Calculated properties

With DFT (r2SCAN), we obtain for vanadium aluminum carbide MAX phase (space group P63/mmc) a width of the hyperbolic range of photon energy of 0.00 eV, a chroma C* of 5, a lightness L* of 73, a redness a* of -3, a yellowness b* of -4 and a least plasma energy over polarisations of 2.21 eV.

Calculations on Nd3ZnO (space group Cmcm) with DFT (r2SCAN) yield a width of the hyperbolic range of photon energy of 0.00 eV, a chroma C* of 9, a lightness L* of 81, a redness a* of -1, a yellowness b* of 9 and a least plasma energy over polarisations of 2.60 eV.

Calculations on BaAgIn2Sn (space group I4mm) with DFT (r2SCAN) yield a width of the hyperbolic range of photon energy of 0.41 eV, a chroma C* of 6, a lightness L* of 81, a redness a* of 4, a yellowness b* of -4 and a least plasma energy over polarisations of 1.72 eV.

With DFT (r2SCAN), we obtain for NbSiSb (space group P4/nmm) a width of the hyperbolic range of photon energy of 0.00 eV, a chroma C* of 6, a lightness L* of 75.5, a redness a* of 0.00, a yellowness b* of -6 and a least plasma energy over polarisations of 2.32 eV.

Calculations on Pt4B3 (space group C2/c) with DFT (r2SCAN) yield a width of the hyperbolic range of photon energy of 0.00 eV, a chroma C* of 4, a lightness L* of 79, a redness a* of 1, a yellowness b* of 4 and a least plasma energy over polarisations of 3.28 eV.

Calculations on Zr4CuAl (space group I422) with DFT (r2SCAN) yield a width of the hyperbolic range of photon energy of 0.00 eV, a chroma C* of 2, a lightness L* of 82, a redness a* of -1, a yellowness b* of 2 and a least plasma energy over polarisations of 2.20 eV.

With DFT (r2SCAN), we obtain for Fe4CoAl (space group P4/mmm) a width of the hyperbolic range of photon energy of 0.00 eV, a chroma C* of 2, a lightness L* of 78, a redness a* of 0.00, a yellowness b* of 2 and a least plasma energy over polarisations of 5.29 eV.

Calculations on hafnium indium carbide MAX phase with r2SCAN+rVV10 yield a width of the hyperbolic range of photon energy of 0.00 eV, a chroma C* of 1, a lightness L* of 75, a redness a* of 1, a yellowness b* of 0.0 and a least plasma energy over polarisations of 2.07 eV.

With DFT (r2SCAN), we obtain for HfNb2C (space group Cmmm) a width of the hyperbolic range of photon energy of 0.00 eV, a chroma C* of 2, a lightness L* of 77.5, a redness a* of 2, a yellowness b* of 1 and a least plasma energy over polarisations of 3.05 eV.

Calculations on TbAl2Ge2 (space group P-3m1) with r2SCAN+rVV10 yield a width of the hyperbolic range of photon energy of 0.58 eV, a chroma C* of 2, a lightness L* of 72, a redness a* of 0.00, a yellowness b* of -2 and a least plasma energy over polarisations of 1.85 eV.

With r2SCAN+rVV10, we obtain for PrCu2Si2 (space group I4/mmm) a width of the hyperbolic range of photon energy of 0.00 eV, a chroma C* of 3, a lightness L* of 76, a redness a* of 3, a yellowness b* of 2 and a least plasma energy over polarisations of 5.26 eV.

With r2SCAN+rVV10, we obtain for Th2Cu2Sn (space group Cmmm) a width of the hyperbolic range of photon energy of 0.00 eV, a chroma C* of 2, a lightness L* of 81.9, a redness a* of 1, a yellowness b* of 1 and a least plasma energy over polarisations of 3.26 eV.

Calculations on Y2PtGe (space group P21/m) with DFT (r2SCAN) yield a width of the hyperbolic range of photon energy of 0.00 eV, a chroma C* of 11, a lightness L* of 77, a redness a* of -3, a yellowness b* of 10 and a least plasma energy over polarisations of 0.99 eV.

Calculations on NbWSe4 (space group Pmmn) with DFT (r2SCAN) yield a width of the hyperbolic range of photon energy of 0.04 eV, a chroma C* of 2, a lightness L* of 67, a redness a* of -1, a yellowness b* of -2 and a least plasma energy over polarisations of 1.05 eV.

With r2SCAN+rVV10, we obtain for InSn3Bi (space group P21/m) a width of the hyperbolic range of photon energy of 0.00 eV, a chroma C* of 1, a lightness L* of 91, a redness a* of -1, a yellowness b* of 0.0 and a least plasma energy over polarisations of 5.07 eV.

With DFT (r2SCAN), we obtain for Y10Sn3Te3 (space group P-62m) a width of the hyperbolic range of photon energy of 0.00 eV, a chroma C* of 2, a lightness L* of 71.8, a redness a* of 1, a yellowness b* of 2 and a least plasma energy over polarisations of 1.86 eV.